{"formula": "orthorhombic Sr3LaAl3TaO12", "sg": "Amm2", "xc": "r2SCAN meta-GGA", "total ms (with SOC) [μB per formula unit]": 0.98}